Computed values

* intermediate in the gas-phase ligand-exchange reaction TiF4 + TiCl4 → TiClF3 + TiCl3F, singlet, with both the old and the new bonds: ωB97X-D3(BJ) d(Ti–F) for the bond broken by the reaction 2.14 Å, Mayer bond order of the Ti–F bond broken in the reaction 0.25, d(Ti–Cl) for the bond broken by the reaction 2.65 Å, Mayer bond order of the Ti–Cl bond broken in the reaction 0.39, distance between the Ti and Cl atoms that become bonded in the reaction 2.30 Å, Mayer bond order (MBO) of the Ti–Cl bond created during the reaction 0.77
* the transition state of the gas-phase ligand exchange TiF4 + GeH4 → TiHF3 + GeH3F, singlet path: ωB97X-D3(BJ) interatomic distance R(Ti-F) of the cleaving bond 1.98 Å, order of the breaking titanium-fluorine bond from Mayer analysis 0.45, interatomic distance R(Ge-H) of the cleaving bond 1.84 Å, order of the breaking germanium-hydrogen bond from Mayer analysis 0.36, d(Ti–H) of the forming bond 1.77 Å, Mayer bond order (MBO) of the Ti–H bond being formed 0.59
* pre-reactive complex for gas-phase ligand exchange between RuF5 and TiCl4 to form RuClF4 and TiCl3F, quartet: ωB97X-D3(BJ) distance between the Ti and F atoms that become bonded in the reaction 3.19 Å, Mayer bond order (MBO) of the Ti–F bond created during the reaction 0.00
* the reactant complex of the gas-phase ligand exchange Ti(C2H5)2F2 + Zn(C2H5)2 → Ti(C2H5)3F + Zn(C2H5)F, singlet: ωB97X-D3(BJ) d(Ti–F) for the bond broken by the reaction 1.78 Å, Mayer bond order of the Ti–F bond broken in the reaction 0.88, d(Zn–C) for the bond broken by the reaction 1.96 Å, Mayer bond order of the Zn–C bond broken in the reaction 0.94, distance between the Ti and C atoms that become bonded in the reaction 3.39 Å, Mayer bond order (MBO) of the Ti–C bond created during the reaction 0.04